Computed values

At the r2SCAN level, a (100)-oriented cubic RuSe$_2$ surface (space group Pa$\bar{3}$) shows a surface energy γ of 1.05 J m⁻².
At the r2SCAN level, the (001) surface of SrPb3O (space group P4/nmm) shows a surface energy γ of 0.15 J m⁻².
According to r2SCAN+rVV10, a (10$\bar{1}$0)-oriented hexagonal CsBiO$_3$ surface (space group P6$_3$/mmc) has a surface energy γ of 0.24 J m⁻².
At the r2SCAN+rVV10 level, a (110)-oriented orthorhombic BaAg$_2$Se$_2$ surface (space group Pnma) shows a surface energy γ of 0.68 J m⁻².
At the r2SCAN level, a (11$\bar{2}$0)-oriented trigonal NaGa$_3$N$_3$H surface (space group P3m1) shows a surface energy γ of 1.60 J m⁻².
According to r2SCAN, a (310)-oriented cubic Ba$_3$Sc$_2$Ir$_2$O$_{12}$ surface (space group Pn$\bar{3}$m) has a surface energy γ of 1.19 J m⁻².
At the r2SCAN level, the (221) surface of Ba2MgIrO6 (space group Fm-3m) shows a surface energy γ of 1.23 J m⁻².
According to r2SCAN, a (601)-oriented orthorhombic AlAs surface (space group Pbam) has a surface energy γ of 0.73 J m⁻².
According to r2SCAN, a (111)-oriented orthorhombic GdAuO$_3$ surface (space group Pbcm) has a surface energy γ of 1.02 J m⁻².
At the r2SCAN+rVV10 level, a (110)-oriented triclinic Ga$_2$OCl$_4$ surface (space group P$\bar{1}$) shows a surface energy γ of 0.14 J m⁻².
According to r2SCAN+rVV10, a (100)-oriented cubic PtSbAs surface (space group P2$_1$3) has a surface energy γ of 1.24 J m⁻².
At the r2SCAN level, a (01$\bar{1}$3)-oriented trigonal GaAlN$_2$ surface (space group P3m1) shows a surface energy γ of 2.73 J m⁻².
According to r2SCAN+rVV10, a (201)-oriented orthorhombic Cs$_3$Au$_7$ surface (space group Cmmm) has a surface energy γ of 0.52 J m⁻².
At the r2SCAN level, a (331)-oriented cubic La$_2$BeSiO$_6$ surface (space group Fm$\bar{3}$m) shows a surface energy γ of 1.13 J m⁻².
According to r2SCAN+rVV10, a (101)-oriented monoclinic KMg$_2$BiSe surface (space group P2$_1$/c) has a surface energy γ of 0.45 J m⁻².
At the r2SCAN+rVV10 level, a (21$\bar{3}$0)-oriented hexagonal NF$_3$ surface (space group P6$_3$mc) shows a surface energy γ of 0.08 J m⁻².